DFT results

formula  system  theory  remark  reaction energy of formation from gaseous H2O and gaseous H2 [eV]
atomic oxygen adsorbed on the Ru(0001) surface at a cyclopentadienyl precoverage of 1.3 nm⁻²  1.59 nm² of surface per periodic cell  r2SCAN+rVV10//rev-vdW-DF2  the same calculation in rev-vdW-DF2 missed its lab check on clean surfaces  -0.67